DFT results

Zr2Fe3Ir (R-3m, #166) (transition: Curie) was studied in r2SCAN disordered spins, where its mean-field Curie temperature from disordered local moments equals 1286 K.